DFT results

At the r2SCAN+rVV10 level, rutile TiO2 with 2 Al for Ti and 1 O vacancy in 8 formula units (lowest arrangement found, (110) film strained 50% of the way to the lattice of MoO2, space group Cm) (remark: not checked against measurements) shows an average Al bond length of 1.869 Å, a shortest bond distance involving aluminum of 1.767 Å, an ECoN(Al) of 5.2, a largest aluminum shift from the ideal position of 0.27 Å, an average Ti bond length of 1.929 Å and a shortest bond distance involving titanium of 1.738 Å.